crystal	symmetry	system	theory	remark	result
wurtzite AlN	P63mc	Sn on Al's site, charge -1, no free-carrier scattering, 1e20 defects/cm³	HSE06 (partly with r²SCAN force constants) + T-matrix and Boltzmann transport	the same calculation in r2SCAN missed its lab check on dopants that give free carriers; the defect's scattering is probably a little low	mean phonon-defect scattering rate from the force-constant change alone (2 THz) 4.6 ns⁻¹; mean phonon-defect scattering rate from the force-constant change alone (3 THz) 85 ns⁻¹; mean phonon-defect scattering rate from the force-constant change alone (4 THz) 340 ns⁻¹; mean phonon-defect scattering rate from the force-constant change alone (6 THz) 87 ns⁻¹; mean phonon-defect scattering rate from the force-constant change alone (8 THz) 110 ns⁻¹; mean phonon-defect scattering rate from the force-constant change alone (12 THz) 120 ns⁻¹
C	Fd-3m	Cu on C's site, charge -1, 2 unpaired electrons, no free-carrier scattering, 1e20 defects/cm³	HSE06 (partly with r²SCAN force constants) + T-matrix and Boltzmann transport	the same calculation in r2SCAN missed its lab check on dopants that give free carriers; leaves out scattering by the defect's spin or reorientation; rough, as its spin state depends on the k-points	mean phonon-defect scattering rate from the force-constant change alone (4 THz) 2.0 ns⁻¹; mean phonon-defect scattering rate from the force-constant change alone (6 THz) 15 ns⁻¹; mean phonon-defect scattering rate from the force-constant change alone (8 THz) 84 ns⁻¹; mean phonon-defect scattering rate from the force-constant change alone (12 THz) 280 ns⁻¹; mean phonon-defect scattering rate from the force-constant change alone (16 THz) 200 ns⁻¹; mean phonon-defect scattering rate from the force-constant change alone (24 THz) 110 ns⁻¹
magnesium oxide (MgO)	Fm-3m, #225	Au-for-Mg substitution, defect density 1e20 cm-3, +1 charge state, 2 unpaired spins, electron-phonon scattering not included	HSE06 (partly with r²SCAN force constants) + T-matrix and Boltzmann transport	the same calculation in r2SCAN missed its lab check on dopants that give free carriers; the defect's scattering is probably a little low; leaves out scattering by the defect's spin or reorientation	mean phonon-defect scattering rate from the force-constant change alone (2 THz) 0.089 ns⁻¹; mean phonon-defect scattering rate from the force-constant change alone (3 THz) 0.48 ns⁻¹; mean phonon-defect scattering rate from the force-constant change alone (4 THz) 1.6 ns⁻¹; mean phonon-defect scattering rate from the force-constant change alone (6 THz) 7.9 ns⁻¹; mean phonon-defect scattering rate from the force-constant change alone (8 THz) 33 ns⁻¹; mean phonon-defect scattering rate from the force-constant change alone (12 THz) 150 ns⁻¹
α-beryllium oxide	-	Sb-for-Be substitution, defects of charge +1 at 1 × 10²⁰ cm⁻³, no scattering by free electrons or holes	PBEsol (partly with r²SCAN force constants) + T-matrix and Boltzmann transport	the same calculation in r2SCAN missed its lab check on dopants that give free carriers; the defect's scattering is probably a little low	mean phonon-defect scattering rate from the force-constant change alone (3 THz) 420 ns⁻¹; mean phonon-defect scattering rate from the force-constant change alone (4 THz) 280 ns⁻¹; mean phonon-defect scattering rate from the force-constant change alone (6 THz) 190 ns⁻¹; mean phonon-defect scattering rate from the force-constant change alone (8 THz) 110 ns⁻¹; mean phonon-defect scattering rate from the force-constant change alone (12 THz) 130 ns⁻¹; mean phonon-defect scattering rate from the force-constant change alone (16 THz) 140 ns⁻¹
3C-SiC	F-43m	interstitial B, charge +1, no free-carrier scattering, 1e20 defects/cm³	HSE06 (partly with r²SCAN force constants) + T-matrix and Boltzmann transport	the same calculation in r2SCAN missed its lab check on dopants that give free carriers; the defect's scattering is probably a little low; from a small supercell, whose images affect the defect strongly	mean phonon-defect scattering rate from the force-constant change alone (2 THz) 0.076 ns⁻¹; mean phonon-defect scattering rate from the force-constant change alone (3 THz) 0.44 ns⁻¹; mean phonon-defect scattering rate from the force-constant change alone (4 THz) 1.7 ns⁻¹; mean phonon-defect scattering rate from the force-constant change alone (6 THz) 19 ns⁻¹; mean phonon-defect scattering rate from the force-constant change alone (8 THz) 100 ns⁻¹; mean phonon-defect scattering rate from the force-constant change alone (12 THz) 94 ns⁻¹
zinc blende aluminum antimonide	-	Si-for-Sb substitution, defects of charge -1 at 1 × 10²⁰ cm⁻³, no scattering by free electrons or holes	r²SCAN + T-matrix and Boltzmann transport	this method missed its lab check on dopants that give free carriers; the defect's scattering is probably a little low	mean phonon-defect scattering rate from the force-constant change alone (0.5 THz) 0.0013 ns⁻¹; mean phonon-defect scattering rate from the force-constant change alone (1 THz) 0.036 ns⁻¹; mean phonon-defect scattering rate from the force-constant change alone (1.5 THz) 0.56 ns⁻¹; mean phonon-defect scattering rate from the force-constant change alone (2 THz) 3.0 ns⁻¹; mean phonon-defect scattering rate from the force-constant change alone (3 THz) 3.3 ns⁻¹
zinc blende indium phosphide	F-43m, #216	Mg interstitial, defects of charge +2 at 1 × 10²⁰ cm⁻³, no scattering by free electrons or holes	r²SCAN + T-matrix and Boltzmann transport	this method missed its lab check on dopants that give free carriers; the defect's scattering is probably a little low	mean phonon-defect scattering rate from the force-constant change alone (0.5 THz) 0.014 ns⁻¹; mean phonon-defect scattering rate from the force-constant change alone (1 THz) 0.52 ns⁻¹; mean phonon-defect scattering rate from the force-constant change alone (1.5 THz) 11 ns⁻¹; mean phonon-defect scattering rate from the force-constant change alone (2 THz) 58 ns⁻¹; mean phonon-defect scattering rate from the force-constant change alone (3 THz) 81 ns⁻¹
indium gallium zinc oxide (ZnInGaO4)	R3m, #160	Si-for-Ga substitution, ordered cell, defect charge +1, defect density 1e20 cm⁻³, scattering by free carriers not included	r²SCAN + T-matrix and Boltzmann transport	this method missed its lab check on dopants that give free carriers; the defect's scattering is probably a little low; the real, disordered material conducts heat much less well	mean phonon-defect scattering rate from the force-constant change alone (0.5 THz) 0.0029 ns⁻¹; mean phonon-defect scattering rate from the force-constant change alone (1 THz) 0.043 ns⁻¹; mean phonon-defect scattering rate from the force-constant change alone (1.5 THz) 0.22 ns⁻¹; mean phonon-defect scattering rate from the force-constant change alone (2 THz) 0.97 ns⁻¹; mean phonon-defect scattering rate from the force-constant change alone (3 THz) 25 ns⁻¹; mean phonon-defect scattering rate from the force-constant change alone (4 THz) 9.7 ns⁻¹
wurtzite ZnO	P63mc	As on Zn's site, charge +3, no free-carrier scattering, 1e20 defects/cm³	HSE06 (partly with r²SCAN force constants) + T-matrix and Boltzmann transport	the same calculation in r2SCAN missed its lab check on dopants that give free carriers; the defect's scattering is probably a little low	mean phonon-defect scattering rate from the force-constant change alone (1.5 THz) 6.4 ns⁻¹; mean phonon-defect scattering rate from the force-constant change alone (2 THz) 59 ns⁻¹; mean phonon-defect scattering rate from the force-constant change alone (3 THz) 130 ns⁻¹; mean phonon-defect scattering rate from the force-constant change alone (4 THz) 120 ns⁻¹
diamond cubic Si	Fd-3m	H on Si's site, charge +1, H relaxed off the site, like an interstitial beside a vacancy, no free-carrier scattering, 1e20 defects/cm³	r²SCAN + T-matrix and Boltzmann transport	this method missed its lab check on dopants that give free carriers; rough, as an atom is too loosely held to be harmonic	mean phonon-defect scattering rate from the force-constant change alone (1 THz) 2.2 ns⁻¹; mean phonon-defect scattering rate from the force-constant change alone (1.5 THz) 41 ns⁻¹; mean phonon-defect scattering rate from the force-constant change alone (2 THz) 470 ns⁻¹; mean phonon-defect scattering rate from the force-constant change alone (3 THz) 150 ns⁻¹; mean phonon-defect scattering rate from the force-constant change alone (4 THz) 120 ns⁻¹; mean phonon-defect scattering rate from the force-constant change alone (6 THz) 130 ns⁻¹
zinc-blende GaAs	F-43m	interstitial F, charge -1, no free-carrier scattering, 1e20 defects/cm³	PBEsol (partly with r²SCAN force constants) + T-matrix and Boltzmann transport	the same calculation in r2SCAN missed its lab check on dopants that give free carriers; the defect's scattering is probably a little low	mean phonon-defect scattering rate from the force-constant change alone (0.5 THz) 0.052 ns⁻¹; mean phonon-defect scattering rate from the force-constant change alone (1 THz) 5.5 ns⁻¹; mean phonon-defect scattering rate from the force-constant change alone (1.5 THz) 25 ns⁻¹; mean phonon-defect scattering rate from the force-constant change alone (2 THz) 46 ns⁻¹; mean phonon-defect scattering rate from the force-constant change alone (3 THz) 28 ns⁻¹; mean phonon-defect scattering rate from the force-constant change alone (4 THz) 9.8 ns⁻¹
α-gallium oxide	-	Mg-for-Ga substitution, defects of charge -1 at 1 × 10²⁰ cm⁻³, no scattering by free electrons or holes	r²SCAN + T-matrix and Boltzmann transport	this method missed its lab check on dopants that give free carriers; the defect's scattering is probably a little low	mean phonon-defect scattering rate from the force-constant change alone (1.5 THz) 0.043 ns⁻¹; mean phonon-defect scattering rate from the force-constant change alone (2 THz) 0.18 ns⁻¹; mean phonon-defect scattering rate from the force-constant change alone (3 THz) 1.5 ns⁻¹; mean phonon-defect scattering rate from the force-constant change alone (4 THz) 8.9 ns⁻¹; mean phonon-defect scattering rate from the force-constant change alone (6 THz) 10 ns⁻¹; mean phonon-defect scattering rate from the force-constant change alone (8 THz) 32 ns⁻¹
alpha-alumina	-	Sb-for-Al substitution, charge state 0, 1×10²⁰ defects per cm³	r²SCAN + T-matrix and Boltzmann transport	this method missed its lab check	mean phonon-defect scattering rate from the force-constant change alone (2 THz) 0.61 ns⁻¹; mean phonon-defect scattering rate from the force-constant change alone (3 THz) 3.2 ns⁻¹; mean phonon-defect scattering rate from the force-constant change alone (4 THz) 11 ns⁻¹; mean phonon-defect scattering rate from the force-constant change alone (6 THz) 110 ns⁻¹; mean phonon-defect scattering rate from the force-constant change alone (8 THz) 150 ns⁻¹; mean phonon-defect scattering rate from the force-constant change alone (12 THz) 180 ns⁻¹
cubic BAs	F-43m	Sb on B's site, charge +2, no free-carrier scattering, 1e20 defects/cm³	PBEsol (partly with r²SCAN force constants) + T-matrix and Boltzmann transport	the same calculation in r2SCAN missed its lab check on dopants that give free carriers; from a small supercell, whose images affect the defect strongly	mean phonon-defect scattering rate from the force-constant change alone (1.5 THz) 0.19 ns⁻¹; mean phonon-defect scattering rate from the force-constant change alone (2 THz) 0.73 ns⁻¹; mean phonon-defect scattering rate from the force-constant change alone (3 THz) 8.3 ns⁻¹; mean phonon-defect scattering rate from the force-constant change alone (4 THz) 100 ns⁻¹; mean phonon-defect scattering rate from the force-constant change alone (6 THz) 46 ns⁻¹; mean phonon-defect scattering rate from the force-constant change alone (8 THz) 26 ns⁻¹
monoclinic hafnium oxide	P21/c, #14	Mg-for-Hf substitution, defects of charge -2 at 1 × 10²⁰ cm⁻³, no scattering by free electrons or holes	HSE06 (partly with r²SCAN force constants) + T-matrix and Boltzmann transport	the same calculation in r2SCAN missed its lab check on dopants that give free carriers; the defect's scattering is probably a little low; the host's anharmonic force constants fit less well than usual	mean phonon-defect scattering rate from the force-constant change alone (1.5 THz) 7.9 ns⁻¹; mean phonon-defect scattering rate from the force-constant change alone (2 THz) 79 ns⁻¹; mean phonon-defect scattering rate from the force-constant change alone (3 THz) 84 ns⁻¹; mean phonon-defect scattering rate from the force-constant change alone (4 THz) 62 ns⁻¹; mean phonon-defect scattering rate from the force-constant change alone (6 THz) 80 ns⁻¹; mean phonon-defect scattering rate from the force-constant change alone (8 THz) 74 ns⁻¹
cubic aluminum arsenide	-	W-for-Al substitution, defect density 1e20 cm-3, +1 charge state, 2 unpaired spins, electron-phonon scattering not included	HSE06 (partly with r²SCAN force constants) + T-matrix and Boltzmann transport	the same calculation in r2SCAN missed its lab check on dopants that give free carriers; the defect's scattering is probably a little low; leaves out scattering by the defect's spin or reorientation	mean phonon-defect scattering rate from the force-constant change alone (0.5 THz) 0.0081 ns⁻¹; mean phonon-defect scattering rate from the force-constant change alone (1 THz) 0.14 ns⁻¹; mean phonon-defect scattering rate from the force-constant change alone (1.5 THz) 0.86 ns⁻¹; mean phonon-defect scattering rate from the force-constant change alone (2 THz) 3.2 ns⁻¹; mean phonon-defect scattering rate from the force-constant change alone (3 THz) 20 ns⁻¹; mean phonon-defect scattering rate from the force-constant change alone (4 THz) 25 ns⁻¹
zinc blende boron nitride	-	Sb-for-B substitution, defects of charge +2 at 1 × 10²⁰ cm⁻³, no scattering by free electrons or holes	r²SCAN + T-matrix and Boltzmann transport	this method missed its lab check on dopants that give free carriers; the defect's scattering is probably a little low	mean phonon-defect scattering rate from the force-constant change alone (3 THz) 0.17 ns⁻¹; mean phonon-defect scattering rate from the force-constant change alone (4 THz) 0.58 ns⁻¹; mean phonon-defect scattering rate from the force-constant change alone (6 THz) 3.6 ns⁻¹; mean phonon-defect scattering rate from the force-constant change alone (8 THz) 15 ns⁻¹; mean phonon-defect scattering rate from the force-constant change alone (12 THz) 160 ns⁻¹; mean phonon-defect scattering rate from the force-constant change alone (16 THz) 130 ns⁻¹
zinc blende Ge0.5Si0.5	-	Fe-for-Ge substitution, ordered configuration, -1 charge state, spin moment 1 μ_B, carrier scattering excluded, defect density 1e20 cm⁻³	PBEsol (partly with r²SCAN force constants) + T-matrix and Boltzmann transport	the same calculation in r2SCAN missed its lab check on dopants that give free carriers; leaves out scattering by the defect's spin or reorientation; rough, as its electronic state depends on the k-points; the real, disordered material conducts heat much less well	mean phonon-defect scattering rate from the force-constant change alone (0.5 THz) 0.44 ns⁻¹; mean phonon-defect scattering rate from the force-constant change alone (1 THz) 19 ns⁻¹; mean phonon-defect scattering rate from the force-constant change alone (1.5 THz) 360 ns⁻¹; mean phonon-defect scattering rate from the force-constant change alone (2 THz) 53 ns⁻¹; mean phonon-defect scattering rate from the force-constant change alone (3 THz) 63 ns⁻¹; mean phonon-defect scattering rate from the force-constant change alone (4 THz) 62 ns⁻¹
β-silicon nitride	-	Sn-for-Si substitution, 1×10²⁰ cm⁻³ defects in the -2 charge state, Sn displaced on relaxation into an interstitial–vacancy-like pair, without phonon–carrier scattering	r²SCAN + T-matrix and Boltzmann transport	this method missed its lab check on dopants that give free carriers; the defect's scattering is probably a little low; this method makes the pure crystal's conductivity far too high	mean phonon-defect scattering rate from the force-constant change alone (2 THz) 1.1 ns⁻¹; mean phonon-defect scattering rate from the force-constant change alone (3 THz) 18 ns⁻¹; mean phonon-defect scattering rate from the force-constant change alone (4 THz) 20 ns⁻¹; mean phonon-defect scattering rate from the force-constant change alone (6 THz) 180 ns⁻¹; mean phonon-defect scattering rate from the force-constant change alone (8 THz) 170 ns⁻¹; mean phonon-defect scattering rate from the force-constant change alone (12 THz) 160 ns⁻¹
diamond-cubic germanium	-	substitutional Se dopant, charge state +1, 1 unpaired electron, free-carrier scattering neglected, defect concentration 1 × 10²⁰ cm⁻³	PBEsol (partly with r²SCAN force constants) + T-matrix and Boltzmann transport	the same calculation in r2SCAN missed its lab check on dopants that give free carriers; leaves out scattering by the defect's spin or reorientation; from a small supercell, whose images affect the defect strongly; the host's gap nearly or wholly closes in this functional; sensitive to a small gap between the defect's levels	mean phonon-defect scattering rate from the force-constant change alone (0.5 THz) 0.075 ns⁻¹; mean phonon-defect scattering rate from the force-constant change alone (1 THz) 1.5 ns⁻¹; mean phonon-defect scattering rate from the force-constant change alone (1.5 THz) 15 ns⁻¹; mean phonon-defect scattering rate from the force-constant change alone (2 THz) 42 ns⁻¹; mean phonon-defect scattering rate from the force-constant change alone (3 THz) 24 ns⁻¹; mean phonon-defect scattering rate from the force-constant change alone (4 THz) 22 ns⁻¹
zinc blende boron phosphide	-	Ge-for-P substitution, defects of charge -1 at 1 × 10²⁰ cm⁻³, no scattering by free electrons or holes	PBEsol (partly with r²SCAN force constants) + T-matrix and Boltzmann transport	the same calculation in r2SCAN missed its lab check on dopants that give free carriers	mean phonon-defect scattering rate from the force-constant change alone (1.5 THz) 0.0027 ns⁻¹; mean phonon-defect scattering rate from the force-constant change alone (2 THz) 0.0083 ns⁻¹; mean phonon-defect scattering rate from the force-constant change alone (3 THz) 0.042 ns⁻¹; mean phonon-defect scattering rate from the force-constant change alone (4 THz) 0.16 ns⁻¹; mean phonon-defect scattering rate from the force-constant change alone (6 THz) 3.5 ns⁻¹; mean phonon-defect scattering rate from the force-constant change alone (8 THz) 20 ns⁻¹
bixbyite In2O3	Ia-3	Au on In's site, S6-symmetric In site, charge +2, no free-carrier scattering, 1e20 defects/cm³	PBEsol (partly with r²SCAN force constants) + T-matrix and Boltzmann transport	the same calculation in r2SCAN missed its lab check on dopants that give free carriers; the defect's scattering is probably a little low	mean phonon-defect scattering rate from the force-constant change alone (0.5 THz) 0.043 ns⁻¹; mean phonon-defect scattering rate from the force-constant change alone (1 THz) 0.58 ns⁻¹; mean phonon-defect scattering rate from the force-constant change alone (1.5 THz) 2.4 ns⁻¹; mean phonon-defect scattering rate from the force-constant change alone (2 THz) 7.0 ns⁻¹; mean phonon-defect scattering rate from the force-constant change alone (3 THz) 35 ns⁻¹; mean phonon-defect scattering rate from the force-constant change alone (4 THz) 54 ns⁻¹
zinc blende indium arsenide	F-43m, #216	B-for-As substitution, defects of charge -2 at 1 × 10²⁰ cm⁻³, no scattering by free electrons or holes	r²SCAN + T-matrix and Boltzmann transport	this method missed its lab check on dopants that give free carriers; the defect's scattering is probably a little low; the host's gap nearly or wholly closes in this functional	mean phonon-defect scattering rate from the force-constant change alone (0.5 THz) 0.028 ns⁻¹; mean phonon-defect scattering rate from the force-constant change alone (1 THz) 0.93 ns⁻¹; mean phonon-defect scattering rate from the force-constant change alone (1.5 THz) 21 ns⁻¹; mean phonon-defect scattering rate from the force-constant change alone (2 THz) 53 ns⁻¹
rutile tin dioxide	P42/mnm, #136	Si-for-Sn substitution, charge state 0, 1×10²⁰ defects per cm³	r²SCAN + T-matrix and Boltzmann transport	this method missed its lab check	mean phonon-defect scattering rate from the force-constant change alone (1.5 THz) 0.41 ns⁻¹; mean phonon-defect scattering rate from the force-constant change alone (2 THz) 1.3 ns⁻¹; mean phonon-defect scattering rate from the force-constant change alone (3 THz) 11 ns⁻¹; mean phonon-defect scattering rate from the force-constant change alone (4 THz) 43 ns⁻¹; mean phonon-defect scattering rate from the force-constant change alone (6 THz) 57 ns⁻¹; mean phonon-defect scattering rate from the force-constant change alone (8 THz) 110 ns⁻¹
zinc blende gallium phosphide	-	Al-for-Ga substitution, charge state 0, 1×10²⁰ defects per cm³	r²SCAN + T-matrix and Boltzmann transport	this method missed its lab check	mean phonon-defect scattering rate from the force-constant change alone (0.5 THz) 7.6e-05 ns⁻¹; mean phonon-defect scattering rate from the force-constant change alone (1 THz) 0.0015 ns⁻¹; mean phonon-defect scattering rate from the force-constant change alone (1.5 THz) 0.011 ns⁻¹; mean phonon-defect scattering rate from the force-constant change alone (2 THz) 0.049 ns⁻¹; mean phonon-defect scattering rate from the force-constant change alone (3 THz) 1.1 ns⁻¹